Q: What does transition-state theory with Eckart tunneling on PBE0-D3(BJ)//ωB97X-D3(BJ) give for the gas-phase reaction Ru(C2H5)Cp(CO)2 + cyclo[OSiH2OSiH2OSiH2OSiH2] → Ru(OSiH2OSiH2OSiH2OSiH2CH2CH3)Cp(CO)2 (second reactant: a molecular model of a siloxane ring of four Si; surface modeled: silica) (remark: not checked against measurements)?
A: The base-10 logarithm of the limiting high-pressure rate constant k∞ in cm³ molecule⁻¹ s⁻¹ at 100 °C is -48.8, the base-10 logarithm of the limiting high-pressure rate constant k∞ in cm³ molecule⁻¹ s⁻¹ at 200 °C is -42.0, the base-10 logarithm of the limiting high-pressure rate constant k∞ in cm³ molecule⁻¹ s⁻¹ at 300 °C is -37.6 and the base-10 logarithm of the limiting high-pressure rate constant k∞ in cm³ molecule⁻¹ s⁻¹ at 400 °C is -34.5.

Task: estimate the r2SCAN on HSE06 geometries result for the lithium-carbon pair (Li_i–C_O) in baddeleyite-type HfO2 (charge 0, spin 1/2, on the O site with 4 Hf at a mean 2.20 Å, about C1 symmetry, nucleus: O with 3 Hf at 2.04 to 2.15 Å, 2.9 Å from the atom with the most spin) (remark: the sign means little, as η is near 1).
Answer: ¹⁷O quadrupole coupling constant -0.57 MHz

Q: What does RPBE//r2SCAN+rVV10 give for initially bare 4H-SiC(11-20), after adsorbing 7.5 HBr per nm² (1.07 nm² cell) (remark: r2SCAN+rVV10 missed its lab check on level shifts)?
A: The vacuum potential energy step change from the unmodified surface, relative to the deep-slab potential is 0.32 eV.

Task: estimate the rev-vdW-DF2//r2SCAN+rVV10 result for atomic N adsorbed on α-cristobalite SiO2(101) with 4.9 Si-H per nm² (coverage 0.61 per nm², reacted: NH (with H from the surface, on Si)) (remark: not checked against measurements; other products may be lower).
Answer: adsorption energy of the reacted state relative to the gas-phase molecule (negative if exothermic) -3.79 eV

Task: estimate the hybrid DFT (HSE06) result for the silicon-hafnium pair (Si_N–Hf_Si) in beta-Si3N4 (charge -2, spin 1/2, on the N site with 3 Si at a mean 1.74 Å, about C1 symmetry, nucleus: Si with 3 N at 1.78 to 1.83 Å and 1 Si at 2.39 Å, 2.39 Å from the atom with the most spin).
Answer: integrated spin magnetization in the atom's Voronoi volume 0.172 electrons, PAW-sphere s spin population of the atom -0.001 electrons, p-orbital spin population in the atom's PAW sphere 0.032 electrons and Nd↑ − Nd↓ in the atom's PAW sphere 0.028 electrons

Task: estimate the HSE06-D3(BJ)//r2SCAN+rVV10 result for the ligand transfer F* + HCOOH → HCOO* + HF, which hands HCOO to a top Zr atom (originally bonded to 6 F) on (100)-oriented β-ZrF4 surface (1.54 nm² supercell) (remark: not checked against measurements).
Answer: ΔE_ads before reaction (negative if bound) -1.44 eV, reaction energy from the separated reactants to the adsorbed products, before desorption -0.16 eV and reaction energy from the separated reactants to the separated products, in the surface's lowest form found -0.47 eV

Task: estimate the result of a mean-field microkinetic model on optB88-vdW//rev-vdW-DF2 (worse than guessing on published processes) for W deposition on an W(110) substrate by thermal ALD with sequential exposures to WOCl4 and then HCOOH (doses: 10 Pa for 2 s then 100 Pa for 10 s, with 5 s purges) (remark: this model missed its lab check; saturation is unsure, as dense layers rebuild the surface; no growth of W, with solid W17O47 favoured; that may be false, as this functional puts deposition too far uphill).
Answer: net W loading per cycle at T = 300 °C 0.00 atoms/nm² and net W loading per cycle at T = 400 °C 0.00 atoms/nm²

Q: What does DFT (LDA) give for Al2Se2Te monolayer, α-In2Se3 structure, selenium-aluminum-selenium-aluminum-tellurium from the bottom (polar initial geometry, 4-coordinated metal lower and 6-coordinated metal upper, then relaxed) (remark: not checked against measurements)?
A: The in-plane lattice constant is 3.834 angstrom, the distance between the top and bottom atomic planes is 6.33 angstrom, the signed height of the middle anion over the average metal z is 0.403 angstrom, the P_2D (out of plane, positive upward) is -12.89 pC/m and the V(top vacuum) − V(bottom vacuum) is -1.455 V.

Q: What does rev-vdW-DF2 give for an ordered monolayer of the amine C12H27N (R-NH2 → RNH2*, R = dodecyl) on bare TiC(100) (3.57 molecules per nm², 1 per cell)?
A: The n(gauche) for the tail bonds is 0 per cell, the mean number of surface anchoring bonds is 1 per molecule and the length of the bond between the molecule's nitrogen atom and the surface titanium atom is 2.34 angstrom.

Q: What does optB88-vdW on rev-vdW-DF2 geometries give for an ordered monolayer of the carboxylic acid C11H5F17O2 (R-COOH → RCOO* + ½ H2, R = 1H,1H,2H,2H-perfluorodecyl) on bare (110)-oriented NiAl surface (remark: this kind of calculation missed its lab check)?
A: The grafting density σ with minimum energy per molecule (σ = 2.47, 2.89 or 3.46) is 2.89 molecules/nm².

Q: What does optB86b-vdW on r2SCAN geometries give for germanium diffusion by exchange with a vacancy in tungsten carbide WC (space group P-6m2) (substitutional on the W site, paired with V_W) (remark: not checked against measurements; activation energies built on it missed their lab check)?
A: The activation energy for migration within the (001) plane is 3.49 eV, the upper bound on the barrier to 3D long-range migration, Em is 4.12 eV and the energy of the highest solute–vacancy exchange transition state above the lowest-energy solute–vacancy pair is 0.35 eV.

Task: estimate the DFT (r2SCAN) result for diffusion of the interstitial N along the coincidence interface of NiAl(110) with Ru(0001) (CSL-type match of 8:15 surface cells, in-plane rotation 30°, Ru strain -0.2% and -2.2%) (remark: this method missed its lab check; an idealized interface).
Answer: E_segr vs the same defect in bulk NiAl (<0 = bound) -1.04 eV

Task: estimate the HISS result for the fluorine-on-oxygen substitutional defect in amorphous indium-gallium-zinc oxide (In:Ga:Zn molar ratio of 10:1:1) (O site, host d(O–In) = 2.09, 2.15, 2.26, 2.42 Å, EF = E_CBM, μ = ½E(F2) and ½E(O2)) (remark: a learned potential made the glass; not checked against measurements; one site in one model; the ion has left its site, so it's more like an interstitial near a neutral vacancy).
Answer: defect formation energy, q = -1 0.38 eV

Task: estimate the LAK on r2SCAN geometries result for an O atom (bonded to 1 In, 2 Ga and 1 Zn; 3.61 Å from the defect) at interstitial H (charge -1; as H on metal; nearest metals Zn at 1.7 Å, Ga at 1.9 Å, Zn at 2.4 Å, Ga at 2.5 Å and In at 3.4 Å) in non-crystalline In–Ga–Zn oxide with [In]:[Ga]:[Zn] = 1:2:1 (remark: such values missed their lab check; a learned potential made the glass; usually not the lowest form at this charge).
Answer: electric quadrupole coupling constant C_Q of the O-17 nucleus -2.28 MHz

Task: estimate the HSE06 at r2SCAN's lattice result for the sulfur-nitrogen pair (S_O–N_O) in wurtzite ZnO (charge +2, C1 symmetry, local vibrational mode: the 3rd highest of 4, mainly a stretch of Zn-S, in a phonon gap) (remark: its lab check passed, but had no case like this).
Answer: harmonic wavenumber 309 cm⁻¹

Q: What does optB88-vdW//rev-vdW-DF2 give for HCHO adsorbed on Rh(111) precovered with 1.3 hfac per nm² (1.57 nm² cell, hfac: hexafluoroacetylacetonate) (remark: the same calculation in rev-vdW-DF2 missed its lab check on clean surfaces; the clean surface's cell may differ in width)?
A: The ΔE_ads relative to the clean surface (positive = weaker adsorption) is -0.10 eV.